Q: What does GW (G₀W₀@HSE06) give for Ag3AuHg2O8 (P-1, triclinic)?
A: The theoretical smallest direct gap is 2.302 eV.

Task: estimate the DD-r2SCANH result for C2H4P4 (Cc, monoclinic).
Answer: theoretical smallest direct gap 4.169 eV